{"formula": "InGaZnO4 with an amorphous structure", "case": "O atom (bonded to 2 In and 1 Ga; 2.89 Å from the defect) at interstitial H (charge +1; as a hydroxyl; nearest metals Zn at 2.3 Å, In at 2.5 Å, In at 2.6 Å, Ga at 2.8 Å and Zn at 3.0 Å)", "xc": "r2SCAN meta-GGA", "remark": "not checked against measurements; a learned potential made the glass; without the cell's charged background, about 0.2 eV higher per unit of positive charge; with the core hole its sign may differ", "initial-state O 1s core-level binding energy shift relative to the O average in the defect-free film [eV]": 0.14, "initial-state chemical shift of the O 1s XPS binding energy from the same atom's defect-free value [eV]": 0.04}